Calculated properties

r²SCAN gives Ba4Ta2O9 (space group P-3c1) a first-order pressure coefficient of the electronic gap of 40.2 meV/GPa, a theoretical derivative of the band gap with respect to ln V of -3.14 eV and a bulk modulus (K) of 78.0 GPa. r²SCAN predicts that RbAuC2 (space group P4/mmm) has a first-order pressure coefficient of the electronic gap of -85.5 meV/GPa, a theoretical derivative of the band gap with respect to ln V of 1.69 eV, a theoretical change in the smallest direct energy gap per unit volumetric strain of 1.75 eV and a bulk modulus (K) of 19.8 GPa. r2SCAN+rVV10 gives monoclinic Na3HoCl6 (space group P2_1/c) (remark: 4f levels left out) a first-order pressure coefficient of the electronic gap of -27.3 meV/GPa, a theoretical derivative of the band gap with respect to ln V of 0.68 eV, a theoretical change in the smallest direct energy gap per unit volumetric strain of 0.75 eV and a bulk modulus (K) of 24.8 GPa. r²SCAN gives cubic boron monophosphide a first-order pressure coefficient of the electronic gap of -8.4 meV/GPa, a theoretical derivative of the band gap with respect to ln V of 1.43 eV, a theoretical change in the smallest direct energy gap per unit volumetric strain of -1.49 eV and a bulk modulus (K) of 169 GPa. When BP (F-43m) is measured, the bulk modulus is 173 GPa. r2SCAN+rVV10 gives triclinic C28H24CoN18 (space group P-1) a first-order pressure coefficient of the electronic gap of -24.1 meV/GPa, a theoretical derivative of the band gap with respect to ln V of 0.36 eV, a theoretical change in the smallest direct energy gap per unit volumetric strain of 0.37 eV and a bulk modulus (K) of 15.1 GPa. r²SCAN predicts that orthorhombic SrCaGa4O8 (space group Imm2) has a first-order pressure coefficient of the electronic gap of 23.6 meV/GPa, a theoretical derivative of the band gap with respect to ln V of -2.17 eV, a theoretical change in the smallest direct energy gap per unit volumetric strain of -2.15 eV and a bulk modulus (K) of 91.9 GPa. r2SCAN+rVV10 predicts that monoclinic tritin tetraoxide (Sn3O4) (space group P2_1/c) has a first-order pressure coefficient of the electronic gap of -176 meV/GPa, a theoretical derivative of the band gap with respect to ln V of 5.93 eV and a bulk modulus (K) of 33.8 GPa. r²SCAN predicts that cubic Zn3BeSe4 (space group P-43m) has a first-order pressure coefficient of the electronic gap of 72.8 meV/GPa, a theoretical derivative of the band gap with respect to ln V of -4.99 eV, a theoretical change in the smallest direct energy gap per unit volumetric strain of -4.99 eV and a bulk modulus (K) of 68.5 GPa.